According to PBE+D3(BJ), 2H-InCuO2 has a wavenumber of the lowest-lying optical phonon at the Brillouin zone centre (negative if imaginary) of 33.05 cm⁻¹.
At the DFT-PBEsol level, Nb2CaO6 in R3 (with the lattice vectors of PbNb2O6) shows a mean NN distance of 1.962 angstrom and a mean radius of the first coordination shell around the calcium site of 2.645 angstrom.
At the DFT (LDA) level, Nb2TaNa3O9 in Cmmm (remark: doubtful: it includes the strain energy of another functional's geometry) shows an E_f of -2.91 eV/atom.
At the DFT-PBE level, CuLiO2 in P3m1 shows a DOS within ~0.2 eV of E_F of 1.105 states/eV per atom and a mean magnitude of the group velocity on the Fermi surface of 1.245 10⁵ m/s.
According to PBE+D3(BJ), ordered Sn0.2Si0.8C in I-4 has a hole conductivity effective mass (directional harmonic mean) of 0.481 m₀.
According to MACE-MPA-0 (machine-learned potential), Hg2Pb3Te5 in C2/m (biaxially strained by -2.4% in the (100) plane) has an atomic volume of 32.3 Å³/atom.
According to DFT-PBE, rutile FeF2 (under uniaxial strain of +1% in the [001] direction) has a net magnetic moment μ of 0.00 Bohr magnetons per atom. Experimentally, FeF2 (amorphous) has a saturation moment per atom of 1.3 μB (film, approximate; saturated at high field, below 21 K, magnetization).
According to LAK, rock-salt NbC in Fm-3m (with the lattice vectors of NbN) has a DOS within ~0.2 eV of E_F of 0.321 states/eV per atom and a mean magnitude of the group velocity on the Fermi surface of 9.086 10⁵ m/s.
At the r2SCAN+D3(BJ) level, SnSe2 in Ibam (under uniaxial strain of +1.5% in the [100] direction) shows a unit cell dimension a of 6.465 angstrom, a b of 9.200 angstrom, a lattice constant c of 6.657 angstrom, a ρ of 4.641 g/cc, a mean NN distance of 2.553 angstrom and a shortest Se–X distance (X in the first shell) of 2.553 angstrom. When unstrained SnSe2 (trigonal, P-3m1) is measured, the density is 6.01 g/cm³.
At the HSE06@PBE level, ordered CdS0.5Se0.5 in Cm shows a calculated E_g of 1.62 eV.
According to PET-OMAD-S (machine-learned potential), BiLi2SbS4 in Pmma (under 0.5 GPa) has an atomic volume of 20.1 Å³/atom.
At the revPBE level, MoRu5 in P-3m1 shows a DOS within ~0.4 eV of E_F of 0.933 states/eV per atom.